Simulation summary

AlN(0001) with NH$_{3}$ adsorbed on a quarter of the first-layer Al atoms and NH$_{2}$ on all the others, surface N atom (bonded to 3 H and Al; donating an H bond to F, donating 2 H bonds to N; level with the adsorbate-free surface's top heavy atom) beside reacted XeF2 (split into Xe (with no bond to the surface), F (with no bond to the surface) and F (on Al)), coverage = 1.00/nm2; r²SCAN ΔSCF on r²SCAN+rVV10 geometries (remark: its lab check passed, but had no case like this; the slab has an unscreened polarization field; the slab's own field lowers the top's lines by roughly 0.55 eV against the substrate's; other products may be lower); nitrogen 1s ionisation energy referred to the adsorbate-free surface's vacuum level after calibration against a single measured line 404.08 eV; nitrogen 1s core-electron binding energy shift (ΔCEBE) from the same level in the substrate 3.37 eV; initial-state part of BE(N 1s) − BE(substrate N 1s) 2.04 eV